Computed values

Within r2SCAN, Mn_Ga in α-GaN (charge state +2, 2 unpaired electrons) is found to have a separation between the manganese atom and each of its 4 nearest nitrogen atoms of 1.82 Å and a force constant k of the Mn–N stretch (4 nearest N atoms) of 11.8 eV/Å².